{"compound": "MnCo2Pb", "space_group": "Fm-3m", "system": "+1.5% uniaxial strain along [001], other dimensions held", "method": "PBEsol+SOC", "magnetization M [μB per atom]": 1.27}
{"compound": "KAu2P", "space_group": "I-42d", "system": "+0.75% biaxial strain in the (001) plane", "method": "HSE06", "remark": "doubtful", "calculated band gap [eV]": 1.55}
{"compound": "SnCu3O4", "space_group": "Fmm2, No. 42", "method": "GGA-PBEsol", "unit cell dimension a [Å]": 6.561, "b [Å]": 6.564, "lattice parameter c [Å]": 9.311, "ρ_calc [g/cc]": 6.184, "average nearest-neighbor distance [Å]": 2.011}
{"compound": "TaCoPd6", "space_group": "P-6m2, No. 187", "system": "at the lattice parameters of TaNbPd6", "method": "HSE06", "largest atomic spin magnetic moment [Bohr magnetons]": 2.456}
{"compound": "GeS2", "space_group": "I-42d", "system": "+1.5% uniaxial strain along [001]", "lab value": "unstrained GeS2 (amorphous): optical gap 3.07 eV (298 K, Tauc gap)", "method": "HSE06", "calculated band gap [eV]": 3.78}
{"compound": "CsCuC2", "space_group": "P42/mmc, No. 131", "method": "r²SCAN", "bulk modulus B [GPa]": 30}
{"compound": "Al7P2As3Bi2", "space_group": "R3m, No. 160", "method": "PET-OMat-S (machine-learned potential)", "formation energy per atom [eV/atom]": -0.28}
{"compound": "rock-salt ZnS", "space_group": "Fm-3m", "lab value": "ZnS (sphalerite, F-43m): band gap 3.54 eV (298 K)", "method": "HSE06", "calculated minimum direct band gap [eV]": 3.414, "relative energy E_rel (reference: P63mc structure) [meV per atom]": 320.8}
{"compound": "Ni5PtCu10", "space_group": "Cmmm, No. 65", "method": "MACE-MPA-0 (machine-learned potential)", "formation energy per atom [eV/atom]": 0.00}
{"compound": "CaN6", "space_group": "Fddd, No. 70", "system": "biaxially strained by -2.4% in the (100) plane", "method": "r²SCAN", "energy relative to the unstrained structure [meV per atom]": 5.046, "mean biaxial stress (tension positive) [GPa]": -2.158}
{"compound": "Rb2MnBr4", "space_group": "Fmmm", "system": "-1% uniaxial strain along [001]", "method": "HSE06", "magnetization M [μB per atom]": 0.00}
{"compound": "NiAuAl4", "space_group": "P3m1, No. 156", "method": "GGA-PBEsol", "R at 589 nm [%]": 72.08, "real part of the complex refractive index at 589 nm": 2.534, "extinction coefficient κ (λ = 589 nm)": 4.880, "real part of the complex refractive index at 193 nm": 0.720, "extinction coefficient κ (λ = 193 nm)": 2.047}
{"compound": "cubic KNbO3", "system": "-0.5% uniaxial deformation along [001]", "method": "MACE-MPA-0 (machine-learned potential)", "energy relative to the unstrained structure [meV per atom]": 0.332, "axial stress under uniaxial loading (tensile positive) [GPa]": -1.600}
{"compound": "VMo2TaTe8", "space_group": "P3m1, No. 156", "method": "rev-vdW-DF2", "density of states N(E) averaged over approximately E_F ± 0.4 eV [states/eV per atom]": 0.409, "spin polarisation near the Fermi level [%]": -6.13, "largest atomic spin magnetic moment [Bohr magnetons]": 0.843}
{"compound": "ZrNi2Si2", "space_group": "I4/mmm, No. 139", "system": "+2% (001) biaxial strain, out-of-plane dimension fixed", "method": "CHGNet 0.3.0 (machine-learned potential)", "energy relative to the unstrained structure [meV per atom]": 11.68, "mean biaxial stress (tension positive) [GPa]": 6.162}
{"compound": "GaAlSb2", "space_group": "P63mc, No. 186", "method": "rev-vdW-DF2", "density of states N(E) averaged over approximately E_F ± 0.2 eV [states/eV per atom]": 0.360}